Simulation summary

Crystal	System	Functional	Remark	Segregation energy from the same defect in bulk MoSi2 (negative if bound) [eV]
diffusion of the interstitial C along the coincidence interface of tetragonal MoSi2(110) with N-terminated WC-type TaN(0001)	surface cell ratio 4:9, misorientation 0.1°, ε1 = 2.8% and ε2 = 2.5% in TaN	PBEsol	the same calculation in r2SCAN missed its lab check; an idealized interface; metastable, as the host can rebuild around the defect; some host atoms leave their sites in the lowest form	-3.19